compound  case  method  remark  result
Pt substituting for Ni at the NiSi(212)/Si(001) interface  1.69×10¹⁴ atoms/cm²  HSE06  an idealized interface; the same calculation in r2SCAN failed its lab check  change in n-type Schottky barrier height (doped − undoped) 0.01 eV
monolayer MoSSe (Se side down) on Co(0001)  -  r2SCAN+rVV10  -  work of adhesion W_adh for rigid separation 1.110 J m⁻²; height of the monolayer above the substrate surface 2.403 angstrom; contact work function 5.131 eV; vacuum level shift on adding the 2D layer 0.015 eV
PbF2(110)/Ni(001) interface  -  r2SCAN+rVV10  this method failed a lab check: a work of adhesion's change between two substrates  ideal work of separation (W_sep) 0.90 J m⁻²; effective work of adhesion min(W_sep, 2γ_metal) 0.90 J m⁻²; angle of contact 134 deg
film of Nb on InAlP2(001)  -  r²SCAN  -  interfacial energy per unit area (γ_int) -0.27 J m⁻²
Cd(0001) on MoSi2(101) (molybdenum disilicide structure)  -  r2SCAN+rVV10  -  ideal work of separation (W_sep) 1.52 J m⁻²; effective work of adhesion min(W_sep, 2γ_metal) 0.92 J m⁻²; angle of contact 0 deg; interfacial spacing d 2.27 angstrom
Ni3La on amorphous SiO2  -  r²SCAN  a learned potential made the glass  Φm,eff 3.343 eV; work function of the metal surface exposed by separating the interface 2.389 eV
MgIn on GaN(0001)  -  r2SCAN with HSE06 band edges  this method failed its lab check  Schottky barrier Φn 0.87 eV; Schottky barrier Φp 2.28 eV
film of I-42d CuInTe2(110) on P-4m2 InGaSb2(100) [zincblende (110)]  -  r2SCAN+rVV10  -  separation work 1.03 J m⁻²; smallest atom-to-atom distance between the two slabs 2.54 angstrom; interface dipole Δ 0.18 eV
film of La on InAlAs2(110)  -  r²SCAN  -  interfacial energy per unit area (γ_int) -3.42 J m⁻²
C incorporated on As or P sites at the In0.5Ga0.5P/GaAs(001) heterojunction interface  1.56×10¹⁴ atoms/cm²  HSE06  -  E_seg (relative to bulk GaAs) 0.02 eV; E_seg (relative to bulk In0.5Ga0.5P) -0.25 eV; E(dopant in In0.5Ga0.5P) − E(dopant in GaAs) 0.27 eV
Be on AlAs(110)  -  r²SCAN  -  interfacial energy per unit area (γ_int) 1.78 J m⁻²
film of Pbam PbZrO3(001) on R-3m LaCuO2(01-12)  -  r2SCAN+rVV10  -  separation work 1.29 J m⁻²; shortest nearest-neighbour distance across the interface 2.16 angstrom; interface dipole Δ 0.60 eV
P-3m1 MgO2H2(0001)/P-3m1 SnS2(0001) heterointerface  -  r2SCAN+rVV10 with HSE06 band edges  -  valence band offset of MgO2H2 with respect to SnS2 1.15 eV; conduction band offset of MgO2H2 with respect to SnS2 5.41 eV
film of Ag on AlP(110)  -  r²SCAN  -  interfacial energy per unit area (γ_int) 1.07 J m⁻²
Au(001) on Ti-ended Ti2SC(0001) (211 MAX structure)  -  r2SCAN+rVV10  -  ideal work of separation (W_sep) 4.30 J m⁻²; effective work of adhesion min(W_sep, 2γ_metal) 2.79 J m⁻²; angle of contact 0 deg; interfacial spacing d 2.17 angstrom
film of Fm-3m Pd(100) on P4/nmm ZrSiS(001)  -  r2SCAN+rVV10  -  separation work 2.18 J m⁻²; shortest nearest-neighbour distance across the interface 2.21 angstrom; contact potential across the interface 0.29 eV
sulfur replacing carbon at the interface of TiC(111) with 4H-SiC(0001)  3.05×10¹⁴ atoms/cm²  r²SCAN  a lone dopant may differ; an idealized interface; this method failed its lab check on Si and Ge  substitutional site energy on the C site in the interior of 4H-SiC, relative to the main interface site 3.27 eV; ΔE(X_C, layer 6 of 4H-SiC), referenced to the main interface site 3.35 eV; relative energy of the dopant substituting for C in the fourth 4H-SiC atomic layer, referenced to the main interface site 3.33 eV; E(X_C, second atomic layer, 4H-SiC) − E(main interface site) 2.21 eV; E_rel (C site, TiC atomic layer 2, main interface site = 0) 0.00 eV; E(C site, bulk TiC) − E(main interface site) -0.18 eV
film of Cmcm CrB(010) on Im-3m W(100)  -  r2SCAN+rVV10  -  separation work 6.23 J m⁻²; shortest nearest-neighbour distance across the interface 2.14 angstrom; contact potential across the interface 0.55 eV
La2Ni3 on H-terminated diamond(111)  -  r2SCAN with HSE06 band edges  this method failed its lab check  Schottky barrier Φn 3.31 eV; Schottky barrier Φp 1.99 eV
Sr-doped Pd at 400 K  -  r²SCAN  -  ΔG_seg (bulk → GB) -1.192 eV; solute segregation energy at the strongest trapping site -1.443 eV; volume change per solute atom 12.852 Å^3
P4/nmm LaCuOSe(102) on Fm-3m BaO(100)  -  r2SCAN+rVV10 with HSE06 band edges  -  valence band offset of LaCuOSe with respect to BaO 1.48 eV; conduction band offset of LaCuOSe with respect to BaO 0.88 eV
Sr0.5Pb0.5SnO3/LaInO3 on LaInO3(001)  -  a dielectric-dependent hybrid with spin–orbit coupling  -  valence band offset of Sr0.5Pb0.5SnO3 with respect to LaInO3 0.360 eV; calculated bandgap of Sr0.5Pb0.5SnO3 3.114 eV; calculated bandgap of LaInO3 4.780 eV
Fm-3m YB12(100)/I4/mmm Sr2ZnN2(001) interface  -  r2SCAN+rVV10 with HSE06 band edges  this method failed a lab check: a barrier's change between two metals on one substrate  Schottky barrier Φn 0.52 eV; Schottky barrier Φp 1.10 eV
I-4 ZnAl2Se4(100)/C2/c Y2MoO6(100) heterointerface  -  r2SCAN+rVV10 with HSE06 band edges  -  valence band offset of ZnAl2Se4 with respect to Y2MoO6 1.56 eV; conduction band offset of ZnAl2Se4 with respect to Y2MoO6 1.45 eV